DFT-r2SCAN run on amorphous InGaZnO4, O atom (bonded to 2 Ga and 2 Zn at 1.87 to 2.24 Å), defect-free, quenched sample 6 (remark: such values missed their lab check; a learned potential made the glass) finished: C_Q(¹⁷O) = -2.93 MHz, quadrupolar asymmetry parameter ηQ = 0.28